Calculated properties

r²SCAN with spin–orbit coupling gives mobile holes (h⁺) in CaFe2O4-type calcium gallate a Seebeck coefficient at 600 K (doping 1e+18 per cm³) of 833 μV/K, a Seebeck coefficient at 600 K (doping 1e+19 per cm³) of 634 μV/K, a Seebeck coefficient at 600 K (doping 1e+20 per cm³) of 436 μV/K and a Seebeck coefficient at 600 K (doping 1e+21 per cm³) of 240 μV/K.